Calculated properties

| crystal | case | method | remark | result |
|---|---|---|---|---|
| amorphous Ga2O3 | O atom (bonded to 3 Ga; 3.70 Å from the defect) at an O vacancy (charge 0; the missing O was bonded to 3 Ga; nearest metals Ga at 1.4 Å, Ga at 1.8 Å, Ga at 2.2 Å, Ga at 2.8 Å and Ga at 3.0 Å) | r²SCAN | not checked against measurements; a learned potential made the glass; with the core hole its sign may differ | initial-state O 1s binding-energy shift (relative to its element's mean in the defect-free film) -0.22 eV; initial-state O 1s binding-energy shift (relative to the same atom without the defect) 0.15 eV |
| elementary step HCOOH* → COOH* + H* on EtCp-covered Ru(10-15) (1.8 EtCp nm⁻²) | supercell area of 1.69 nm² | optB88-vdW//rev-vdW-DF2 | not checked against measurements; an adsorbed state may be short-lived | reaction energy (each species adsorbed separately) -0.58 eV |
| the reaction CHCHCHCHCHCH* → 2 CHCHCH* on Ir(100) | - | rev-vdW-DF2 | this method missed its lab check | activation barrier from the adsorbed reactant 1.30 eV |
| interstitial H near the interface of SiO2 on GaN(1-100) | 4.6 Å into the amorphous SiO2 from interface 1, bonded to 1 O at charge +1, bonded to 1 Si at charge -1 | r²SCAN | one site in one model; a metastable level in HSE06; its depth differs with its charge; the same calculation in HSE06 missed its lab check | transition level above valence band of GaN (0/-1) 2.03 eV |